DD-r2SCANH predicts that monoclinic Nb2Cd2O7 in C2/m has a strong-absorption onset (α = 10 μm⁻¹) of 5.984 eV, a power reflection coefficient at 589 nm of 9.437 %, an index of refraction at 589 nm of 1.887, an absorption index k at 589 nm of 0.000, an index of refraction at 193 nm of 2.501 and an absorption index k at 193 nm of 0.512.
MN12-SX gives triclinic Al2K2SeS3 in P1 a strong-absorption onset (α = 10 μm⁻¹) of 4.761 eV, a power reflection coefficient at 589 nm of 11.61 %, an index of refraction at 589 nm of 2.034, an absorption index k at 589 nm of 0.000, an index of refraction at 193 nm of 2.531 and an absorption index k at 193 nm of 1.237.
HSE06 gives orthorhombic SnBi2O5 in Cmc2_1 a strong-absorption onset (α = 10 μm⁻¹) of 4.192 eV, a power reflection coefficient at 589 nm of 14.76 %, an index of refraction at 589 nm of 2.247, an absorption index k at 589 nm of 0.000, an index of refraction at 193 nm of 2.192 and an absorption index k at 193 nm of 1.161.
r2SCAN-L gives KRbCa2As2 in P4mm a strong-absorption onset (α = 10 μm⁻¹) of 2.381 eV, a power reflection coefficient at 589 nm of 26.05 %, an index of refraction at 589 nm of 3.067, an absorption index k at 589 nm of 0.219, an index of refraction at 193 nm of 1.040 and an absorption index k at 193 nm of 1.062.
HSE06 gives tetragonal VSc2AsO8 in I-4m2 a strong-absorption onset (α = 10 μm⁻¹) of 5.417 eV, a power reflection coefficient at 589 nm of 11.01 %, an index of refraction at 589 nm of 1.993, an absorption index k at 589 nm of 0.000 and an index of refraction at 193 nm of 2.430.
In experiments on SiO2 (P41212), the refractive index is 1.484 (low-cristobalite, at 589 nm, 298 K, synthetic, mean index, white light, immersion). PBEsol gives α-cristobalite SiO2 in P41212 a strong-absorption onset (α = 10 μm⁻¹) of 7.614 eV, a power reflection coefficient at 589 nm of 4.413 %, an index of refraction at 589 nm of 1.532, an absorption index k at 589 nm of 0.000, an index of refraction at 193 nm of 1.716 and an absorption index k at 193 nm of 0.003.
B1WC gives cubic SnFe2Zr in Fm-3m a strong-absorption onset (α = 10 μm⁻¹) of 1.852 eV, a power reflection coefficient at 589 nm of 51.95 %, an index of refraction at 589 nm of 5.896, an absorption index k at 589 nm of 1.236, an index of refraction at 193 nm of 1.509 and an absorption index k at 193 nm of 2.563.
N12 gives orthorhombic Na3AsS4 in Pmn2_1 a strong-absorption onset (α = 10 μm⁻¹) of 3.062 eV, a power reflection coefficient at 589 nm of 13.12 %, an index of refraction at 589 nm of 2.136, an absorption index k at 589 nm of 0.000, an index of refraction at 193 nm of 2.266 and an absorption index k at 193 nm of 1.919.
evGW0@r2SCAN gives MgP4 in P21/c a strong-absorption onset (α = 10 μm⁻¹) of 2.965 eV, a power reflection coefficient at 589 nm of 28.41 %, an index of refraction at 589 nm of 3.281, an absorption index k at 589 nm of 0.070, an index of refraction at 193 nm of 2.668 and an absorption index k at 193 nm of 2.414.
r2SCAN gives rhombohedral InVO3 in R3c a strong-absorption onset (α = 10 μm⁻¹) of 2.898 eV, a power reflection coefficient at 589 nm of 15.75 %, an index of refraction at 589 nm of 2.314, an absorption index k at 589 nm of 0.060, an index of refraction at 193 nm of 2.320 and an absorption index k at 193 nm of 1.316.
r2SCAN predicts that a sulfur atom occupying an oxygen lattice site (2-fold site) in rhombohedral In6TeO12 in R-3 (dopant: S, 8.33%) has a strong-absorption onset (α = 10 μm⁻¹) of 3.271 eV, a power reflection coefficient at 589 nm of 15.54 %, an index of refraction at 589 nm of 2.296, an absorption index k at 589 nm of 0.098, an index of refraction at 193 nm of 2.151 and an absorption index k at 193 nm of 0.692.
PBEsol predicts that monoclinic Zn3Mg3Hg2Cd2Se10 in Pm has a strong-absorption onset (α = 10 μm⁻¹) of 2.392 eV, a power reflection coefficient at 589 nm of 25.11 %, an index of refraction at 589 nm of 2.968, an absorption index k at 589 nm of 0.328 and an index of refraction at 193 nm of 2.090.